First-principles data

crystal  symmetry  case  functional  remark  result  expt.
Pt3Au3NiSn  Amm2  on the lattice of Pd3Pt3NiSn  DFT-r2SCAN  -  nearest-neighbor distance averaged over all atoms 2.709 angstrom; mean Au-site bond distance (CN = 12) 2.784 angstrom  -
Fe4Ni5  I4/mmm, No. 139  -  MEAM (force field)  -  mean atomic volume 11 Å3/atom  -
α-Ga2O3  R-3c, No. 167  -  DFT-PBEsol  -  lattice parameter a 5.006 angstrom; lattice constant c 13.46 angstrom; ρ_calc 6.394 g cm⁻³; nearest-neighbor distance averaged over all atoms 1.932 angstrom  a = 4.979, c = 13.429 Å (α (corundum type), 297 K, X-ray diffraction), density 6.44 g/cm³ (corundum, calculated from unit cell)
Sc3HfN4  Cmmm, No. 65  uniaxial [001] strain of -3%, laterally clamped  DFT-HSE06  -  N(E) within ~0.2 eV of EF 0.110 states/eV per atom  -
NiAg3O6  Cmmm  -  r²SCAN+rVV10  -  N(E) within ~0.2 eV of EF 0.618 states/eV per atom  -
Au4Ni2Li3  C2/m, No. 12  -  DFT-HSE06  -  N(E) within ~0.2 eV of EF 0.282 states/eV per atom  -
Cd3PdGa3Sn2  P-62m, No. 189  same cell size and shape as Mg3PdGa3Sn2  AM05  doubtful  N(E) within ~0.2 eV of EF 0.434 states/eV per atom  -
Hf2VS6  R-3  at 1 GPa  r²SCAN+D3(BJ)  -  net magnetic moment μ 0.1 μB per atom  -
tetragonal perovskite SrMoO3  -  -  WC  doubtful: it includes the strain energy of another functional's geometry  E_form -2.5 eV/atom  SrMoO3 (Pm-3m): formation enthalpy -306 kcal/mol (298 K)
Ag7Pb3  C2/m, No. 12  pressurized to 10 GPa  r²SCAN+SOC  -  N(E) within ~0.2 eV of EF 0.279 states/eV per atom  -
Cu4MnTe4  I-42m, No. 121  -  DFT-PBEsol  -  shear sound speed (polycrystalline) 1.792 km/s; ΘD (elastic) 212.8 K  -
Li2MnSiSe4  I-42m, No. 121  +2.25% biaxial (001) strain at constant perpendicular cell length  r²SCANh  -  computed electronic band gap 2.9 eV  -